{"formula": "A15 Mo3Al", "sg": "Pm-3n", "xc": "r2SCAN", "electronic density of states near the Fermi level (within about 0.4 eV) [states/eV per atom]": 0.418, "G_Hill [GPa]": 129.1, "Young's modulus (Voigt–Reuss–Hill average) [GPa]": 327.9, "c11 [GPa]": 453.5, "c12 [GPa]": 130.4, "c44 [GPa]": 111.0}
{"formula": "Pd2VZn", "sg": "Cmmm", "xc": "LDA", "electronic density of states near the Fermi level (within about 0.4 eV) [states/eV per atom]": 0.690}
{"formula": "AuSbSn", "sg": "P2_13", "xc": "OFR2", "remark": "doubtful", "electronic density of states near the Fermi level (within about 0.4 eV) [states/eV per atom]": 0.395}
{"formula": "Eu3Mg2Cu2P4", "sg": "P-3m1", "xc": "LDA", "electronic density of states near the Fermi level (within about 0.4 eV) [states/eV per atom]": 1.807, "DOS spin polarization near EF [%]": 94.75, "maximum atom-resolved spin moment [Bohr magnetons]": 6.675}
{"formula": "ordered Cd0.25Hg0.75BiAs", "sg": "P3m1", "xc": "r²SCAN+SOC", "electronic density of states near the Fermi level (within about 0.4 eV) [states/eV per atom]": 0.347, "energy relative to the composition-weighted average of HgBiAs and CdBiAs in their P3m1 forms [meV/atom]": 2.217}
{"formula": "Pt2S3Se3Ta", "sg": "Cm", "xc": "HISS", "electronic density of states near the Fermi level (within about 0.4 eV) [states/eV per atom]": 0.318}
{"formula": "Co2AlSi", "sg": "Immm", "xc": "r2SCAN", "electronic density of states near the Fermi level (within about 0.4 eV) [states/eV per atom]": 0.265, "DOS spin polarization near EF [%]": 55.64, "maximum atom-resolved spin moment [Bohr magnetons]": 0.729}
{"formula": "MoV", "sg": "Pm-3m", "case": "1/1 superlattice", "xc": "revTPSS", "electronic density of states near the Fermi level (within about 0.4 eV) [states/eV per atom]": 0.838, "Drude ħω_p (rms average over x, y and z) [eV]": 7.895, "orientation-averaged ρλ product [10⁻¹⁶ Ω m²]": 6.070}
{"formula": "NbRuTa2", "sg": "P4/mmm", "xc": "HSE06", "electronic density of states near the Fermi level (within about 0.4 eV) [states/eV per atom]": 0.436}
{"formula": "LuO2ScY6", "sg": "Fm-3m", "xc": "OFR2", "electronic density of states near the Fermi level (within about 0.4 eV) [states/eV per atom]": 1.156, "energy relative to the composition-weighted average of Y3ScO and Y3LuO in their Pm-3m forms [meV/atom]": 1.054}
{"formula": "PdPtV4", "sg": "P2/m", "xc": "PBEsol", "electronic density of states near the Fermi level (within about 0.4 eV) [states/eV per atom]": 1.025, "maximum zone-centre phonon frequency ω_max of the modelled cell [cm-1]": 303.5}
{"formula": "Sc6SiSn2Te3", "sg": "C2/m", "case": "under 2 GPa", "xc": "PBEsol", "electronic density of states near the Fermi level (within about 0.4 eV) [states/eV per atom]": 0.344}
{"formula": "Mo2IrRh", "sg": "P4/mmm", "xc": "r2SCAN", "electronic density of states near the Fermi level (within about 0.4 eV) [states/eV per atom]": 0.570, "maximum zone-centre phonon frequency ω_max of the modelled cell [cm-1]": 221.0, "energy relative to the composition-weighted average of MoIr and MoRh in their P4/mmm forms [meV/atom]": -6.329}
{"formula": "Al3Ni2V", "sg": "P4/mmm", "xc": "rVV10", "electronic density of states near the Fermi level (within about 0.4 eV) [states/eV per atom]": 0.539}
{"formula": "Al2Ni", "sg": "Fm-3m", "xc": "HSE06", "electronic density of states near the Fermi level (within about 0.4 eV) [states/eV per atom]": 0.373, "maximum zone-centre phonon frequency ω_max of the modelled cell [cm-1]": 328.8}
{"formula": "Hf3S2Se", "sg": "Cmcm", "xc": "PBEsol", "electronic density of states near the Fermi level (within about 0.4 eV) [states/eV per atom]": 0.305, "G_Hill [GPa]": 95.97, "Young's modulus (Voigt–Reuss–Hill average) [GPa]": 238.2, "maximum zone-centre phonon frequency ω_max of the modelled cell [cm-1]": 328.3, "energy relative to the composition-weighted average of HfSe and HfS in their P63/mmc forms [meV/atom]": 18.39, "Voigt-Reuss-Hill Poisson ratio ν_VRH": 0.241}